Calculated properties

Compound; Case; Method; Remark; Atomic spin population (Voronoi partitioning) [electrons]
c-elemental silicon; Au_Si-Hᵢ complex, charge -1, spin 1/2, about C1 symmetry, nucleus: Si with 4 Si at 2.36 to 2.37 Å, 7.72 Å from the atom with the most spin; PBEsol on HSE06 geometries; -; 0.032
4H-carborundum; V_Si-Oᵢ complex, 4H polytype, charge +1, spin 1/2, on the hexagonal site of Si, about Cs symmetry, nucleus: Si with 4 C at 1.88 to 1.89 Å, 4.59 Å from the atom with the most spin; DD-PBE0 on HSE06 geometries; a lower, rearranged state exists; 0.007